First-principles data

Within rev-vdW-DF2, cubic PdInSn in F-43m, no. 216 is found to have an incompressibility of 81 GPa.

monoclinic Na2AcYSe4 in P2/m, no. 10 was studied in optB86b-vdW, where its ΔH_f equals -1.7 eV per atom.

MgZn3Sn4As8 in P1 was studied in HSE06 hybrid DFT (remark: without LO-TO splitting), where its highest-frequency Γ mode without LO–TO splitting equals 303 cm-1.

orthorhombic Ta2NbWRu2 in Cmmm, no. 65 (uniaxially strained by -1.5% along [001]) was studied in HSE06 hybrid DFT, where its volume equals 16 Å3/atom.